Calculated properties

α-aluminum oxide [R-3c], F_i, q = +1, defect density 1×10²⁰ cm⁻³, without phonon-carrier scattering, orientational average by r2SCAN + T-matrix and Boltzmann transport (remark: this method missed its lab check on dopants that give free carriers; the defect's scattering is probably a little low; may not be converged in the phonon mesh) -> lattice thermal conductivity at 300 K (with only the defect's force-constant change, as if it had no mass) 30.4 W/(m K)